{"compound": "Zn₂CoMn", "space_group": "P4/mmm, no. 123", "method": "r2SCAN-L", "net magnetization [μB per atom]": 1.15}
{"compound": "InCuCoCr", "space_group": "P4/nmm, no. 129", "system": "superlattice with 1/1 periodicity", "method": "WC", "net magnetization [μB per atom]": 0.84}
{"compound": "CoRu₃Sc₂", "space_group": "R3̄m, no. 166", "method": "LDA+SOC", "net magnetization [μB per atom]": 0.05}
{"compound": "FeVMnSi", "space_group": "I4̄m2, no. 119", "system": "superlattice with 3/3 periodicity", "method": "DFT-PBEsol", "remark": "doubtful", "net magnetization [μB per atom]": 0.56}
{"compound": "AuCoCaSiGe", "space_group": "Imm2, no. 44", "system": "superlattice with 3/3 periodicity", "method": "DFT-r2SCAN", "net magnetization [μB per atom]": 0.30}
{"compound": "PtPdTm₂Sb₂", "space_group": "P4̄m2, no. 115", "system": "superlattice with 1/1 periodicity", "method": "DFT-HSE06", "net magnetization [μB per atom]": 0.67}
{"compound": "TiNbCo4", "space_group": "F-43m", "system": "1 + 1 superlattice", "method": "DFT-r2SCAN", "net magnetization [μB per atom]": 0.89}
{"compound": "SnGaCr₂V₂C₂", "space_group": "P3m1, no. 156", "system": "superlattice with 1/1 periodicity", "method": "MS-B86bl", "net magnetization [μB per atom]": 0.24}
{"compound": "Fe3Al", "space_group": "Pm-3n", "method": "DFT-r2SCAN", "net magnetization [μB per atom]": 1.83, "experimental value": "Fe3Al (Fm-3m): saturation moment per atom = 1.3 μB"}
{"compound": "Rb2MnBr2Cl2", "space_group": "I4/mmm", "system": "1 + 1 superlattice", "method": "DFT-r2SCAN", "remark": "not the ground state", "net magnetization [μB per atom]": 0.71}
{"compound": "Pb₄Rh₃Co₃Ba₂", "space_group": "P6/mmm, no. 191", "system": "superlattice with 1/1 periodicity", "method": "DFT-r2SCAN", "remark": "doubtful", "net magnetization [μB per atom]": 0.24}
{"compound": "CrInFBrCl", "space_group": "Pmmm, no. 47", "system": "superlattice with 3/3 periodicity", "method": "DFT-HSE06", "net magnetization [μB per atom]": 0.80}
{"compound": "NbRuSrBaO₆", "space_group": "F4̄3m, no. 216", "system": "superlattice with 1/1 periodicity", "method": "DFT-PBEsol", "net magnetization [μB per atom]": 0.10}
{"compound": "AlCoRuNb", "space_group": "F4̄3m, no. 216", "method": "DFT (LDA)", "net magnetization [μB per atom]": 0.12}
{"compound": "CuFe₃Sb₄Te₄", "space_group": "Pm, no. 6", "method": "DFT-HSE06", "remark": "not the ground state", "net magnetization [μB per atom]": 0.75}
{"compound": "Ni₃Rh", "space_group": "I4/mmm, no. 139", "method": "DFT-r2SCAN", "net magnetization [μB per atom]": 0.80}